Computed values

HSEsol run on hexagonal Mg3Sc3Zn2Al (P-62m, No. 189), on the lattice of Mg3Y3Zn2Al finished: calculated energy gap = 0.0 eV
r²SCAN run on tetragonal TiAu2 (I4/mmm, No. 139) finished: calculated energy gap = 0.0 eV
TASK run on rhombohedral BiAlSe3 (R3m, No. 160) finished: calculated energy gap = 1.6 eV
LDA run on NbAg2Cu (P4/mmm), on the lattice of NbRu2Cu finished: calculated energy gap = 0.0 eV
r²SCAN run on trigonal Al3NP2 (P3m1, No. 156), at 20 GPa finished: calculated energy gap = 0.4 eV
HSE06 run on SrLiZn (P4/nmm), on the lattice of SrMgZn finished: calculated energy gap = 0.0 eV
r²SCAN run on Cu2CdCl4 (P-42m) finished: calculated energy gap = 1.1 eV
HSE06 run on trigonal NaLiMgS2 (P3m1, No. 156) finished: calculated energy gap = 4.0 eV
rVV10 run on trigonal ZrSnS2Te2 (P3m1, No. 156), -1.5% uniaxial strain along [11-20] finished: calculated energy gap = 0.0 eV
HSE06 run on tetragonal SnSiGe2 (P-4m2, No. 115), at 1 GPa finished: calculated energy gap = 0.7 eV
r²SCAN0 run on La6IrO12 (R-3) finished: calculated energy gap = 3.2 eV
r²SCAN run on NiCu2Sn4 (C2/m), -1% uniaxial strain along [001] finished: calculated energy gap = 0.0 eV
HSE06 run on orthorhombic PtSi (Pnma), +4.5% shear strain between [010] and [100] finished: calculated energy gap = 0.0 eV [experiment: unstrained PtSi (B31, Pnma): band gap 0 eV (a metal, no gap)]
PBEsol run on monoclinic W2Ti2Si3Ge (Pm, No. 6) finished: calculated energy gap = 0.0 eV
HSE06 run on rhombohedral CaLaPTe (R3m, No. 160) finished: calculated energy gap = 1.4 eV
DD-RSH-CAM run on HRhS2 (Pmn21), +2% biaxial strain in the (010) plane (remark: doubtful: the k-points may have missed a band edge, or a crossing of bands) finished: calculated energy gap = 1.5 eV